First-principles data

## niobium(II) oxide in #221
SevenNet-0 (machine-learned potential) results
heat of formation: -1.97 eV per atom
measured: formation enthalpy = -420 kJ/mol (298 K)

## rock-salt magnesium selenide
PBEsol results
calculated largest Eg near the Fermi energy: 1.765 eV
calculated electronic gap between occupied and empty levels: 1.765 eV
measured: MgSe (zinc blende, F-43m): band gap = 4.05 eV (300 K)

## GeSiC2 in R3m
HSE06@PBE results
calculated largest Eg near the Fermi energy: 2.278 eV
calculated electronic gap between occupied and empty levels: 2.278 eV

## ordered In0.2Ga0.8P in #8, neutral phosphorus vacancy defect (site 4 of 5), supercell size: 30 atoms, reference: pure elements
PBE results
remark: doubtful: it includes the strain energy of another functional's geometry
ΔEf: 2.88 eV

## ordered Cs0.5K0.5Br in #166, (11-20) slab, film thickness 9.9 Å
PBE results
ionization potential (IP): 5.45 eV

## InS in P63/mmc, sheet, 2 layers
revPBE+D3(BJ) results
electron affinity χ: 4.59 eV

## ordered Sr0.5Ca0.5H2, thin film exposing the (010) face, thickness ≈ 14 Å, indices referred to the ordered cell, Cl substituted for the outermost H
PBE results
electron affinity χ: 2.49 eV

## Cl2ILi3 in #139
PBEsol+D3(BJ) results
G_VRH: 18.23 GPa
Young's modulus (Voigt–Reuss–Hill average): 45.88 GPa
elastic constant C11: 60.75 GPa
elastic constant C12: 15.61 GPa
elastic constant C13: 16.65 GPa
elastic constant C33: 65.81 GPa

## ordered Sn0.5Ge0.5O2 in #7
r2SCAN results
atomic volume: 16.9 Å3/atom

## NbO8TaTi2 in #71
optB88-vdW results
atomic volume: 11.3 Å3/atom

## PtNiSi2 in Pmn21, (010) surface, 10.8 Å film
PBE results
N(E) within ~0.2 eV of EF: 0.339 states/eV per atom

## TaWC in P3m1, O substituting for C, 1 in 9
r2SCAN results
substitution energy E_sub: 0.01 eV

## NbMo in Cmmm
PET-OMat-S (machine-learned potential) results
atomic volume: 16.9 Å3/atom

## BaCaCu4O4 in I-4m2
MACE-MPA-0+D3(BJ) (machine-learned potential) results
remark: doubtful: the cell and its end members may not have kept one structure
ΔE_mix vs. I41/amd CaCu2O2 and I41/amd BaCu2O2: 37.83 meV/atom

## Hf2Se3Te3Zr in #8
PBE+D3(BJ) results
N(E) within ~0.2 eV of EF: 0.209 states/eV per atom

## wurtzite indium(III) phosphide, neutral oxygen interstitial defect, calculated in a cell of 36 atoms
PBE results
displacement d_max of the most displaced host atom: 0.575 Å